{"compound": "the reaction Rh(EtCp)(cod)(g) + 9/2 CH3OH(g) → Rh(s) + 15/2 C2H4(g) + 9/2 HCHO(g)", "system": "cod: 1,5-cyclooctadiene", "method": "r2SCAN+rVV10//rev-vdW-DF2", "remark": "this method missed its lab check, putting depositions too far uphill", "electronic contribution to the reaction energy [eV]": 8.75, "ΔrG at 200 °C, pi = 1 bar for every gas [eV]": 2.57, "ΔrG at 300 °C, pi = 1 bar for every gas [eV]": 1.47, "ΔrG at 400 °C, pi = 1 bar for every gas [eV]": 0.37}